Simulation summary

formula & space group & system & functional & remark & result \\
\hline
Mg2PdGa3 & P63/mmc & - & DFT-HSE06 & doubtful & density of states within about 0.4 eV of the Fermi level 0.239 states/eV per atom \\
strontium scandium iridium germanide (Sr2ScIr4Ge3) & P-4m2 & - & DFT-PBEsol & - & density of states within about 0.4 eV of the Fermi level 0.461 states/eV per atom \\
Sc-Pd-Au compound Sc5Pd4Au & P4/mmm & neutral Pd monovacancy (site 1 of 2), periodic cell with 40 atoms & r2SCAN-L & - & density of states within about 0.4 eV of the Fermi level 0.747 states/eV per atom \\
tantalum molybdenum selenide (TaMo3Se8) & Imm2 & substitutional Bi impurity at the Mo site (site 2 of 2), substitution level 1/6 & DFT-r2SCAN & - & density of states within about 0.4 eV of the Fermi level 0.448 states/eV per atom \\
Bi2O2Te & I4/mmm & - & r2SCAN-L & - & density of states within about 0.4 eV of the Fermi level 0.048 states/eV per atom \\
Zr-Co-Cu compound Zr4CoCu3 & Pmm2 & neutral Zr monovacancy (next to 7 Cu), periodic cell with 32 atoms & DFT-r2SCAN & - & density of states within about 0.4 eV of the Fermi level 0.904 states/eV per atom \\
Zr3V2C5 & R-3m & - & r2SCAN+SOC & doubtful: the cell's symmetry or starting geometry may have kept it from a lower structure & density of states within about 0.4 eV of the Fermi level 0.350 states/eV per atom \\
zirconium rhenium selenide (ZrReSe4) & - & sheet & HSEsol & - & density of states within about 0.4 eV of the Fermi level 0.311 states/eV per atom \\
Al2As4In5N3 & R3m & substitutional P impurity at the As site (site 4 of 4), 25% P doping & v2-sregTM & - & density of states within about 0.4 eV of the Fermi level 0.062 states/eV per atom \\
La-Sc-Ga compound LaScGa6 & P4/mmm & substitutional Hg impurity at the Ga site (next to 8 Ga and 4 La), substitution level 1/24 & DFT-HSE06 & - & density of states within about 0.4 eV of the Fermi level 0.368 states/eV per atom \\
WMo2VTe8 & P1 & - & DFT-r2SCAN & - & density of states within about 0.4 eV of the Fermi level 0.344 states/eV per atom; spin polarisation near the Fermi level -11.42 %; largest spin moment on one atom 1.251 μB \\
ordered PtS0.75Te1.25 & P3m1 & substitutional Br impurity at the Te site (site 2 of 5), substitution level 1/20 & optB88-vdW & - & density of states within about 0.4 eV of the Fermi level 0.362 states/eV per atom \\
Ti3Rh4Au & R-3m & - & r2SCAN+SOC & - & density of states within about 0.4 eV of the Fermi level 0.712 states/eV per atom \\
palladium telluride (Pd3Te8) & R-3 & neutral antisite Te on the Pd sublattice, periodic cell with 33 atoms & DFT-r2SCAN & - & density of states within about 0.4 eV of the Fermi level 0.507 states/eV per atom \\
Sr-Mg-Au-Ga compound Sr3Mg2Au4Ga2 & P-3m1 & neutral Au monovacancy (4-fold site), periodic cell with 33 atoms & WC & - & density of states within about 0.4 eV of the Fermi level 0.532 states/eV per atom \\
calcium palladium antimonide (Ca2Pd6Sb3) & P31m & - & DFT-PBEsol & - & density of states within about 0.4 eV of the Fermi level 0.409 states/eV per atom \\
1T-S2Ta & P-3m1 & substitutional Ga impurity at the Ta site, substitution level 1/9 & rVV10 & - & density of states within about 0.4 eV of the Fermi level 0.436 states/eV per atom \\
Mg-Pt-Al compound Mg4Pt5Al & P4/mmm & neutral antisite Mg on the Pt sublattice (site 1 of 3), periodic cell with 40 atoms & DFT-HSE06 & - & density of states within about 0.4 eV of the Fermi level 0.203 states/eV per atom \\
molybdenum phosphide (MoP) & P3m1 & substitutional Hf impurity at the Mo site, substitution level 1/18 & HSE12 & - & density of states within about 0.4 eV of the Fermi level 0.318 states/eV per atom \\
TiNiAl2 & P4/mmm & neutral Ti-on-Ni antisite, 32-atom cell & DFT (LDA) & - & density of states within about 0.4 eV of the Fermi level 0.654 states/eV per atom \\
Sr-Pd-Zn compound Sr4Pd5Zn3 & P-6m2 & neutral interstitial Ar atom, periodic cell with 36 atoms & OFR2 & - & density of states within about 0.4 eV of the Fermi level 0.386 states/eV per atom \\
CHf4N & I-4m2 & - & DFT-r2SCAN & - & density of states within about 0.4 eV of the Fermi level 0.394 states/eV per atom \\
A15 IrMo3 & - & substitutional Sn impurity at the Ir site, substitution level 1/8 & optB88-vdW & - & density of states within about 0.4 eV of the Fermi level 1.036 states/eV per atom \\
scandium osmium germanide (ScOsGe) & P-62m & - & AM05 & - & density of states within about 0.4 eV of the Fermi level 0.294 states/eV per atom \\